DFT results

tetragonal Ta₄Nb₄V (I4/mmm, no. 139) was studied in r2SCAN, where its elastic stiffness constant C11 equals 257 GPa, its elastic stiffness constant C12 equals 144 GPa, its elastic stiffness constant C13 equals 141 GPa, its elastic stiffness constant C33 equals 242 GPa, its elastic stiffness constant C44 equals 49.6 GPa and its elastic stiffness constant C66 equals 42.7 GPa. Within r2SCAN, monoclinic Ag₂Au₂Bi (C2/m, no. 12) is found to have an elastic stiffness constant C11 of 110 GPa, an elastic stiffness constant C12 of 92.4 GPa, an elastic stiffness constant C13 of 89.3 GPa, an elastic stiffness constant C22 of 109 GPa, an elastic stiffness constant C23 of 88.4 GPa and an elastic stiffness constant C33 of 109 GPa. Within r2SCAN, rhombohedral Ca₃Ni₂PdPt₆ (R-3m, no. 166) is found to have an elastic stiffness constant C11 of 255 GPa, an elastic stiffness constant C12 of 110 GPa, an elastic stiffness constant C13 of 87.3 GPa, an elastic stiffness constant C33 of 239 GPa, an elastic stiffness constant C44 of 51.2 GPa and an elastic stiffness constant C14 of 13.0 GPa. orthorhombic Mg₂Pt₂Sn (Immm, no. 71) was studied in r2SCAN, where its elastic stiffness constant C44 equals 10.6 GPa, its elastic stiffness constant C55 equals 27.5 GPa and its elastic stiffness constant C66 equals 40.8 GPa. Within r2SCAN+U, orthorhombic ZnMnSiO₄ (Cmcm, no. 63) is found to have an elastic stiffness constant C11 of 229 GPa, an elastic stiffness constant C12 of 83.0 GPa, an elastic stiffness constant C13 of 77.8 GPa, an elastic stiffness constant C22 of 267 GPa, an elastic stiffness constant C23 of 128 GPa and an elastic stiffness constant C33 of 324 GPa. PtCu4Si (C2/m) was studied in r2SCAN, where its elastic stiffness constant C46 equals 14.4 GPa. monoclinic Ca₃Pt₃Ga₈ (C2/m, no. 12) was studied in r2SCAN, where its elastic stiffness constant C11 equals 132 GPa, its elastic stiffness constant C12 equals 64.0 GPa, its elastic stiffness constant C13 equals 57.5 GPa, its elastic stiffness constant C22 equals 152 GPa, its elastic stiffness constant C23 equals 73.7 GPa and its elastic stiffness constant C33 equals 157 GPa. ScGeSi (Cmcm) was studied in r2SCAN, where its elastic stiffness constant C11 equals 169 GPa, its elastic stiffness constant C12 equals 59.0 GPa, its elastic stiffness constant C13 equals 68.6 GPa, its elastic stiffness constant C22 equals 118 GPa, its elastic stiffness constant C23 equals 38.7 GPa and its elastic stiffness constant C33 equals 217 GPa.